Calculated properties

CoAl6 (R-3m), spins alternating (11-20) planes by MS-PBEl (remark: doubtful: it includes the strain energy of another functional's geometry) → energy relative to the ferromagnetic start -4.67 meV per Co atom
NbAl2Co (I4/mmm), spins alternating (001) planes by DFT (r2SCAN) (remark: doubtful: it includes the strain energy of another functional's geometry) → energy relative to the ferromagnetic start 12.53 meV per Co atom
CoPd2K2S4 (Fmmm), spins alternating (100) planes by DFT (r2SCAN) (remark: doubtful: it includes the strain energy of another functional's geometry) → energy relative to the ferromagnetic start -5.00 meV per Co atom
Al4Co5Ge (P4/mmm), spins alternating (100) planes by DFT (r2SCAN) (remark: doubtful: it includes the strain energy of another functional's geometry) → energy relative to the ferromagnetic start 8.09 meV per Co atom
Co2La (Fd-3m), no spin by vdW-DF-C09 (remark: doubtful: it includes the strain energy of another functional's geometry) → energy relative to the ferromagnetic start -0.01 meV per Co atom
CoK2Te2 (Ibam), no spin by DFT (r2SCAN) (remark: doubtful: it includes the strain energy of another functional's geometry) → energy relative to the ferromagnetic start 852.7 meV per Co atom
InCoHf2 (P4/mmm), no spin by RPA@PBEsol (remark: doubtful: it includes the strain energy of another functional's geometry) → energy relative to the ferromagnetic start 112.6 meV per Co atom
TaNbCo4 (P63mc), no spin by DFT (PBEsol) → energy relative to the ferromagnetic start 0.00 meV per Co atom
Nb2Co3Zn2 (R-3m), spins alternating (10-10) planes by HISS (remark: doubtful: it includes the strain energy of another functional's geometry) → energy relative to the ferromagnetic start -224.4 meV per Co atom
Ta3NbCo8Ga4 (Pm-3m), spins alternating (110) planes by DFT (r2SCAN) (remark: doubtful: it includes the strain energy of another functional's geometry) → energy relative to the ferromagnetic start 169.2 meV per Co atom
Co6BSiGe (P-6), no spin by RPA@PBEsol (remark: doubtful: it includes the strain energy of another functional's geometry) → energy relative to the ferromagnetic start 68.82 meV per Co atom
dhcp Co, no spin by DFT (LDA) (remark: doubtful: it includes the strain energy of another functional's geometry) → energy relative to the ferromagnetic start 91.19 meV per Co atom
CoPbS2 (P4/nmm), spins alternating (100) planes by GAM (remark: doubtful: it includes the strain energy of another functional's geometry) → energy relative to the ferromagnetic start 8.63 meV per Co atom
Co2La2SiGeP2 (P2_1/m), no spin by hybrid DFT (HSE06) (remark: doubtful: it includes the strain energy of another functional's geometry) → energy relative to the ferromagnetic start 251.7 meV per Co atom
AlCo5 (Amm2), no spin by DFT (r2SCAN) (remark: doubtful: it includes the strain energy of another functional's geometry) → energy relative to the ferromagnetic start 373.4 meV per Co atom
Co4NbB2 (Cmmm), no spin by BEEF-vdW (remark: doubtful: it includes the strain energy of another functional's geometry) → energy relative to the ferromagnetic start 20.94 meV per Co atom